When the (010) surface plane of Hg3SSe2 in #9 (19.3 Å film) is calculated with LDA, the electron affinity is 5.36 eV.
When Pb substituting for In (next to 3 Ag and 9 In) in Ag3In4Sn in P3m1 (1 in 16) is calculated with r2SCAN (remark: doubtful: the cells may differ in a second way, such as a distortion that only some of them made, so their differences needn't come from the stated change), the substitution energy is 0.23 eV.